Simulation summary

Formula, Space group, System, Method, Remark, Result
SnCoRuMn, "F-43m, no. 216", -, LDA, doubtful: it includes the strain energy of another functional's geometry, E_form 0.04 eV atom⁻¹
Cd4Sn2SeS7, Pm, -, HSE06, -, atomic volume 27.6 Å3/atom
CrSn4Se8, R-3m, "neutral B interstitial, 26-atom cell", PBEsol+DMFT, -, largest screened d-shell local moment in the paramagnetic phase 3.566 Bohr magnetons; maximum equal-time d-shell moment 3.757 Bohr magnetons
Ga2Ti6As, "P-62m, no. 189", -, MACE-MPA-0 (machine-learned potential), -, B0 128 GPa